First-principles data

Task: estimate the optPBE-vdW result for a neutral Ba monovacancy (site 3 of 3) in NbTaMgBa3O9 (P3m1, #156) (30 atoms/cell) (remark: doubtful: the moment doesn't fit the electron count, so bands are partly filled on this k-mesh).
Answer: total magnetic moment per cell 1.119 Bohr magnetons and maximum atom-resolved spin moment 0.298 Bohr magnetons

Q: What does r²SCAN give for Bi substituting for Sn in NbV2Sn2S10 (P-3m1) (1 in 6) (remark: doubtful)?
A: The total magnetic moment per cell is 7.41 Bohr magnetons.

Q: What does GGA-PBEsol give for a neutral Ti vacancy (site 1 of 3) in HfTi3O8 (Cm) (36-atom cell)?
A: The total magnetic moment per cell is 4 Bohr magnetons and the maximum atom-resolved spin moment is 0.562 Bohr magnetons.

Task: estimate the HSE result for a Fe-for-Co substitution (4-fold site) in Co5B2P (Fmmm, #69) (1 out of 20) (remark: doubtful: the cells may be in different spin or electronic states, so their differences needn't come from the stated change).
Answer: total magnetic moment per cell 27.46 Bohr magnetons

Q: What does TM give for a Re-for-Pb substitution in tetragonal lead titanate (P4mm, #99) (1 out of 8)?
A: The total magnetic moment per cell is 3 Bohr magnetons and the maximum atom-resolved spin moment is 2.055 Bohr magnetons.

Q: What does GGA-PBEsol give for a Gd-for-W substitution in W2Ba3O9 (R-3c, #167) (1 out of 4)?
A: The total magnetic moment per cell is 4 Bohr magnetons and the maximum atom-resolved spin moment is 6.689 Bohr magnetons.

Q: What does MS-PBEl give for a N-for-O substitution (next to 1 W) in WO3 (tungsten trioxide) (P63cm, #185) (1 out of 18)?
A: The total magnetic moment per cell is 1 Bohr magnetons and the maximum atom-resolved spin moment is 0.515 Bohr magnetons.

Task: estimate the GGA-PBEsol result for a neutral Ti monovacancy in CuTiO3 (copper titanate) (P-1, #2) (30 atoms/cell) (remark: doubtful: the moment doesn't fit the electron count, so bands are partly filled on this k-mesh).
Answer: total magnetic moment per cell 0.723 Bohr magnetons and maximum atom-resolved spin moment 0.411 Bohr magnetons

Q: What does rVV10 give for a Sn-for-In substitution (site 1 of 4) in ordered InSe0.5S0.5 (P63mc, #186) (1 out of 24) (remark: doubtful)?
A: The total magnetic moment per cell is 0.257 Bohr magnetons and the maximum atom-resolved spin moment is 0.036 Bohr magnetons.

Q: What does DFT-LDA give for a neutral Na interstitial in Na2Ga2GeS6 (Fdd2) (44-atom cell) (remark: doubtful)?
A: The total magnetic moment per cell is 0.000 Bohr magnetons and the maximum atom-resolved spin moment is 0.000 Bohr magnetons.

Q: What does GGA-PBEsol give for an In-for-Ge substitution in orthorhombic magnesium germanium nitride (Pna21, #33) (1 out of 8)?
A: The total magnetic moment per cell is 0.916 Bohr magnetons and the maximum atom-resolved spin moment is 0.133 Bohr magnetons.

Q: What does GGA-PBEsol give for Pt substituting for Cu in CuPS3 (P42/mnm) (12.5% Pt) (remark: doubtful)?
A: The total magnetic moment per cell is 0.333 Bohr magnetons and the maximum atom-resolved spin moment is 0.086 Bohr magnetons.